DFT results

Compound, Space group, System, Theory, Remark, EA [eV]
PtKO₆I, P312, "(112̄0) surface, film thickness 7.8 Å", r²SCAN, -, 5.40
ordered GaP₀.₅As₀.₅, R3̄m, "(112̄0) surface, film thickness 9.8 Å", MS-B86bl, -, 4.01
cesium magnesium iodide (CsMgI₃), P6₃/mmc, "(101̄0) surface, film thickness 14.1 Å", GGA-PBEsol, -, 2.01
Al₂BAs₃, Imm2, "(100) surface, film thickness 11.2 Å", HSE, -, 4.16
TiRb₂Cl₄Br₂, I4/mmm, "(100) surface, film thickness 10.7 Å", LDA, -, 5.04
monoclinic NbAlO₄, C2/m, "(110) surface, film thickness 10.7 Å", GGA-PBEsol, -, 3.70
CaPb2O2Cl2, -, "neutral Cl vacancy in a sheet, 35-atom cell", HSE, doubtful, 2.96
ordered W₀.₄Mo₀.₆S₀.₈Se₁.₂, Cm, "free-standing 2D crystal, 1L nanosheet", rVV10, -, 4.09